Calculated properties

HISS+SOC predicts that HfIrGe [P$\bar{6}$m2] has a DOS near E$_{F}$ (about ±0.2 eV) of 0.455 states/eV per atom and an avg. Fermi velocity v$_{F}$ of 5.293 10⁵ m/s.

SevenNet-0 (machine-learned potential) predicts that MgZn$_{3}$Se$_{2}$Te$_{2}$ [P3m1] ((0001) plane strained biaxially by -3.6%) has a mean atomic volume of 26 Å³/atom.

GGA-PBEsol gives SrInGe [C2/m] a frequency of the lowest Γ-point optical mode (negative values denote imaginary frequencies) of 54.79 cm^-1, an electron-phonon interaction constant lambda of 0.367 and an electron MFP at 300 K of 9.226 nm.

r²SCAN gives NiAs-type titanium(II) selenide ((11$\bar{2}$0) plane strained biaxially by +2%) an out-of-plane strain ε$_{⊥}$ for the (11$\bar{2}$0) orientation of -1.702 %.